DFT (PBE) predicts that the NbBiO4(010) surface [P2/c] (thickness t = 5.7 Å) has an electron affinity (EA) of 4.3 eV. DFT (PBEsol) predicts that the VNb3(100) surface [Pmma] (thickness t = 6.4 Å) has a density of states within about 0.2 eV of the Fermi energy of 1.697 states/eV per atom. DFT-LDA predicts that F substituting for B (site 2 of 3) in YB4 [P4/mbm] (1 in 32) has a cell length a of 7.051 angstrom, a unit cell dimension c of 3.993 angstrom, an average nearest-neighbor distance at the 5-coordinate dopant site of 2.072 angstrom and a ΔV/V (per-atom volumes) of 1.908 %. DFT-LDA gives Cd4LaNaP4 [P2/m] a calculated lowest direct band-gap energy E_dir of 0.711 eV. rSCAN gives a neutral vacant tellurium site (site 5 of 6) in a sheet of Bi3SbTe6 (supercell size: 20 atoms, reference: pure elements) (remark: doubtful: it includes the strain energy of another functional's geometry) a formation enthalpy of 1.5 eV. DFT (PBE) predicts that a slab cut parallel to the (11-20) plane of Ti (thickness: approx. 9 Å) (remark: doubtful) has a density of states within about 0.2 eV of the Fermi energy of 1.103 states/eV per atom. r2SCAN+rVV10 gives a free-standing 2D crystal of MoSSe [Cm] (3-layer-thick film) (remark: doubtful) an ionization potential of 5.4 eV. PET-OMAD-S (machine-learned potential) predicts that a neutral Te vacancy (site 4 of 4) in WMoTe4 [P21/m] (24-atom cell, from the pure elements) (remark: doubtful: it includes the strain energy of another functional's geometry) has a formation enthalpy of 2.0 eV. r2SCAN+rVV10 predicts that the TiGe2O6(001) surface [C2] (thickness t = 17.6 Å) (remark: doubtful: it includes the strain energy of another functional's geometry) has a surface energy per unit area of 0.6 J/m2. SCAN predicts that the TaGaC2(11-20) surface [R3m] (thickness t = 8.6 Å) (remark: doubtful: it includes the strain energy of another functional's geometry) has a surface energy per unit area of 2.1 J/m2. DFT (PBE) predicts that the Zr2CO(10-10) surface [R-3m] (thickness t = 5.7 Å) has a surface energy per unit area of 2.5 J/m2. DFT (PBEsol) gives a neutral vacant indium site in AlInAsSb [R3m] (supercell size: 28 atoms, reference: pure elements) a formation enthalpy of 3.3 eV. DFT-LDA gives the (11-20) surface of TaP [P-6m2] (11.5 Å film) (remark: doubtful: it includes the strain energy of another functional's geometry) a surface energy per unit area of 2.9 J/m2. DFT (PBE) predicts that N substituting for O (site 2 of 3) in B-Ta2O5 [C2/c] (10% N) has a calculated largest eigenvalue gap in the neighborhood of the Fermi level of 2.077 eV and a calculated electronic gap between occupied and empty levels of 0.000 eV. Experimentally, undoped Ta2O5 (phase not stated) has a band gap of 3.9 eV. MS2 gives the Mo2WSi6(001) surface [C222] (thickness t = 13.2 Å) a work function of 4.2 eV. PET-OMAD-S (machine-learned potential) predicts that InGaAl2Se6 [R3] has an atomic volume of 22 Å³ per atom. HSEsol predicts that the SnSi3(11-20) surface [P3m1] (H-capped slab of thickness 4.0 Å) has an ionization potential of 6.0 eV. HSE06@PBE gives the LaSH(100) surface [P4/nmm] (thickness t = 4.1 Å) a calculated band gap E_g of 3.7 eV. DFT (PBEsol) predicts that the CuNiCo(010) surface [Imm2] (thickness t = 5.3 Å) has a calculated band gap E_g of 0.0 eV. DFT (PBE) gives the CsCl-type SiCo(110) surface [Pm-3m] (thickness t = 17.7 Å) a density of states within about 0.2 eV of the Fermi energy of 0.660 states/eV per atom, a near-E_F spin polarization of -31.23 % and a maximum atom-resolved spin moment of 0.670 μ_B. DFT (PBEsol) gives gallium on the silicon site (site 2 of 2) in Si4Ge3C [R3m] (1-in-16 doping, with +3% equibiaxial strain parallel to (111)) (remark: doubtful) a density of states within about 0.4 eV of the Fermi energy of 0.191 states/eV per atom. PET-MAD-S 1.6 (machine-learned potential) gives the Pb3Ba(0001) surface [R-3m] (thickness t = 5.7 Å) a surface energy per unit area of 0.3 J/m2. DFT (PBEsol) gives the (11-20) surface of CoCu [P-6m2] (7.5 Å film) a magnetization M of 0.9 μ_B/atom. DFT (PBE) gives the zinc-blende InSb(110) surface (thickness t = 11.7 Å) a calculated band gap E_g of 0.5 eV. Measurements on bulk InSb (zincblende, F-43m) find a band gap of 0.18 eV (298 K). r2SCAN meta-GGA predicts that Os2MgLiO6 [R32] (remark: doubtful: it includes the strain energy of another functional's geometry) has an E_form of -1.6 eV/atom. DFT (PBE) predicts that a free-standing 2D crystal of TiHfTe2Se2 has a nearest-neighbor distance averaged over all atoms of 2.680 angstrom, a thickness t measured between outermost atomic centres of 3.720 angstrom, a cell length a of 3.734 angstrom, a unit-cell edge length b of 6.510 angstrom, a mean bond length at the Se site for 3-fold coordination of 2.618 angstrom and a mean bond length at the Te site for 3-fold coordination of 2.853 angstrom. HSEsol predicts that neutral antisite tin on the bismuth sublattice in a sheet of BiSnSbTe4 (28-atom supercell) (remark: doubtful) has a work function of 5.3 eV. DFT (PBEsol) gives Si substituting for P in PdP2 [C2/c] (6.25% Si) a cell length a of 6.774 angstrom, a unit-cell edge length b of 5.877 angstrom, a unit cell dimension c of 5.881 angstrom, an average nearest-neighbor distance at the 4-coordinate dopant site of 2.309 angstrom and a ΔV/V (per-atom volumes) of -0.121 %. r2SCAN meta-GGA predicts that a sheet of BAs [Fmm2] (4 layers) has an electron affinity (EA) of 4.4 eV. r2SCAN meta-GGA predicts that the (101) surface of ThCr2Si2-type LaCo2P2 [I4/mmm] (7.1 Å film) has a magnetization M of 0.0 μ_B/atom. DFT (PBEsol) predicts that Nb5Si3 [Fmmm] has a cell length a of 9.254 angstrom, a unit-cell edge length b of 9.255 angstrom and a unit cell dimension c of 11.80 angstrom. r2SCAN meta-GGA predicts that a slab cut parallel to the (110) plane of ZnCuAgPt (about 9 Å thick, orientation given in the ordered crystal's axes, with palladium in place of the outermost silver) (remark: doubtful) has a density of states within about 0.2 eV of the Fermi energy of 0.365 states/eV per atom.